Task: estimate the HSE06 result for the Zn–Na complex (Zn_Si–Na_i) in diamond cubic Si (charge 0, spin 1/2, about Cs symmetry, nucleus: Si with 4 Si at 2.33 to 2.35 Å, 3.86 Å from the atom with the most spin) (remark: probably depends on the cell's size; the isotropic part lacks core polarization).
Answer: smallest-magnitude principal value of the ²⁹Si hyperfine tensor -2.14 MHz, ²⁹Si principal hyperfine coupling constant (intermediate in magnitude) -2.50 MHz and ²⁹Si principal hyperfine coupling constant of largest magnitude -14.8 MHz

Q: What does HSE06 give for S on Si's site in 4H-SiC (space group P63mc) (4H polytype, charge -1, spin 1/2, on the quasi-cubic site of Si, about Cs symmetry, nucleus: Si with 4 C at 1.88 to 1.89 Å, 1.88 Å from the atom with the most spin, mean of 2 alike) (remark: the isotropic part lacks core polarization)?
A: The smallest-magnitude principal value of the ²⁹Si hyperfine tensor is 7.77 MHz, the ²⁹Si principal hyperfine coupling constant (intermediate in magnitude) is 10.6 MHz and the ²⁹Si principal hyperfine coupling constant of largest magnitude is 11.4 MHz.